Calculated properties

* Sc4RhCo2Cd (space group R-3m): PET-OMat-S (machine-learned potential) (remark: without LO-TO splitting) highest optical phonon frequency at Γ 253 cm-1
* V5CrFe4 (space group P4/mmm, #123): DFT-PBEsol (remark: doubtful; without LO-TO splitting) highest optical phonon frequency at Γ 330 cm-1
* B2Al3As4Sb (space group Imm2, #44): DFT-PBEsol (remark: without LO-TO splitting) highest optical phonon frequency at Γ 562 cm-1
* V2Ti4C3N3 (space group P3m1, #156): PET-OMat-S (machine-learned potential) (remark: without LO-TO splitting) highest optical phonon frequency at Γ 699 cm-1
* ZnPb4SeTe4 (space group Imm2, #44): PET-OMat-S (machine-learned potential) (remark: without LO-TO splitting) highest optical phonon frequency at Γ 150 cm-1
* SrMnF6 (space group P312, #149): MACE-MPA-0 (machine-learned potential) (remark: without LO-TO splitting) highest optical phonon frequency at Γ 543 cm-1
* Ti4Mn3Pd (space group P4/mmm, #123): SevenNet-l3i5 (machine-learned potential) (remark: without LO-TO splitting) highest optical phonon frequency at Γ 254 cm-1
* HfSi6CGe6 (space group Cm, #8): PET-OMAD-S (machine-learned potential) (remark: without LO-TO splitting) highest optical phonon frequency at Γ 745 cm-1
* MgInH5 (space group Immm): DFT-PBEsol (remark: without LO-TO splitting) highest optical phonon frequency at Γ 1922 cm-1
* Pt7Pd2 (space group P-31m): EAM (force field) (remark: without LO-TO splitting) highest optical phonon frequency at Γ 185 cm-1
* Ti3Ni3GeSi2 (space group Imm2, #44): SevenNet-0 (machine-learned potential) (remark: without LO-TO splitting) highest optical phonon frequency at Γ 330 cm-1
* ZrPo (space group P63/mmc, #194), +1.5% uniaxial strain along [1-100]: PET-MAD-S 1.6 (machine-learned potential) (remark: without LO-TO splitting) highest optical phonon frequency at Γ 163 cm-1